formula & case & theory & remark & stable charge across the gap of 4H-SiC [e] \\
\hline
S-decorated regular C-C bond near the interface of SiO$_2$ on polar 4H-SiC faces, model 4 & 4H-SiC(0001) Si-face/SiO$_2$, interface no. 1, 1.1 Å on the semiconductor side & TASK & one site in one model; shallow levels aren't counted; the defect moves or rebonds away from this site & 0.00 \\